{"formula": "amorphous phase of In-Ga-Zn-O with 10:1:1 cation stoichiometry", "case": "In atom (bonded to 6 O; 3.74 Å from the defect) at interstitial H (charge -1; as H on metal; nearest metals In at 1.9 Å, In at 2.3 Å, In at 2.9 Å, Ga at 3.1 Å and Ga at 3.4 Å)", "xc": "HSE06 on r2SCAN geometries", "remark": "such values missed their lab check, which had only other elements; a learned potential made the glass; usually not the lowest form at this charge", "C_Q (e²qQ/h) of ¹¹⁵In [MHz]": 209}
{"formula": "the aqueous cleavage of the Si-O bond of SiF-O at a corner of the cage Si4O6, whose other corners bear H (a cluster model of SiO2) by H3PO4", "case": "3 further explicit waters, etchant at 1 mol/L, associative path", "xc": "ωB97M-V/SMD//B3LYP-D4", "remark": "this method missed its lab check; the change with temperature is unreliable", "ΔG‡ at 80 °C (maximum rise in G from the reactants or any prior minimum) [kJ/mol]": 47.8, "common logarithm of the transition-state theory (TST) rate per bond per second in 1 molar etchant at 80 °C": 5.8, "ΔG‡ at 160 °C (maximum rise in G from the reactants or any prior minimum) [kJ/mol]": 64.6, "common logarithm of the transition-state theory (TST) rate per bond per second in 1 molar etchant at 160 °C": 5.2}